Computed values

- H transfer from adsorbed acac to the Ir(111) surface to form adsorbed CH3C(O)CC(CH3)O, acac: acetylacetonate: rev-vdW-DF2 (remark: this method missed its lab check) activation barrier relative to the adsorbed reactant 0.50 eV